r²SCAN run on In3Ga4Ge2 [P-62m], (10-10) surface, 6.3 Å film finished: E_surf = 0.41 J/m^2
HSE06+D3 run on IrPS₃Se [C2/m] finished: mean interlayer d-spacing = 6.031 Å
r2SCAN-L run on Ag₂Ta₃ [I4/mmm] finished: electronic density of states near the Fermi level (within about 0.2 eV) = 0.597 states/eV per atom
HSE run on RuSc₆Ge₂ [P6̄2m], (101̄0)-oriented surface, 6.2 Å film finished: electronic density of states near the Fermi level (within about 0.2 eV) = 0.534 states/eV per atom